cubic sodium sulfide, -1.6% biaxial strain in the (001) plane by GW (G0W0 from PBE) → computed bandgap energy 4.24 eV
AlAg (Pm-3m) by DFT-PBEsol → electronic DOS in a window of about ±0.2 eV centered on the Fermi energy 0.453 states/eV per atom, Fermi-surface average of vF 8.524 10⁵ m/s